DFT results

GGA-PBEsol run on RbO2I in Cmcm finished: V/N = 20.8 Å3/atom
GGA-PBEsol run on HfNb3C2N2 in Cm, (010)-oriented surface, 4.6 Å thick finished: theoretical band gap = 0.00 eV
r²SCAN run on MgAgSn in I4/mmm, neutral tin vacancy, 30-site supercell finished: density of states within about 0.4 eV of the Fermi energy = 0.352 states/eV per atom
r²SCAN run on MgZnS2 in Pmc21, (010)-oriented surface, 20.3 Å thick finished: specific surface energy = 0.64 J m⁻²